Calculated properties

compound & space group & system & method & result \\
\hline
tetragonal ZnNiY$_{2}$ & No. 123 & - & DFT-PBEsol & E$_{f}$ -0.36 eV per atom \\
monoclinic Ga$_{3}$La & No. 12 & (100) surface, 10.9 Å film & HSEsol & theoretical band gap 0.00 eV \\
rhombohedral PdNb$_{3}$S$_{6}$ & No. 148 & (11-20) surface, 11.6 Å film & hybrid DFT (HSE06) & theoretical band gap 0.00 eV \\
orthorhombic ordered CsCuS$_{0.5}$Se$_{0.5}$ & No. 38 & $\mathrm{Cu_{S}}^{0}$ defect, 36-atom cell, from the pure elements & DFT (r2SCAN) & formation energy E$_{f}$ 4.96 eV \\
In2AlTe4 & I-42m & neutral Al interstitial, 28-atom cell & TM & DOS near E$_{F}$ (about ±0.4 eV) 0.200 states/eV per atom \\
monoclinic BiSn$_{2}$Ag & No. 11 & - & WC & volume 25.7 Å³/atom \\
tetragonal In$_{6}$Co$_{4}$Ca & No. 121 & (001) surface, 4.8 Å film & PBEsol+DMFT & maximum dynamically screened moment of a d shell in the paramagnetic state 0.740 Bohr magnetons; largest instantaneous d-shell magnetic moment 1.548 Bohr magnetons; quasiparticle mass enhancement 2.115 \\
hexagonal SnIrLu & No. 189 & (10-10) surface, 19.3 Å film & DFT (r2SCAN) & workfunction 3.81 eV \\